{"formula": "MoO2(HCl)(NH) adsorbed on the Mo/N-terminated (001) surface of β-Mo2N", "xc": "rev-vdW-DF2", "remark": "some starts fell apart, so it may be short-lived", "adsorbate N–H bond length [angstrom]": 1.02, "maximum Mo–O bond distance in the adsorbate [angstrom]": 1.87}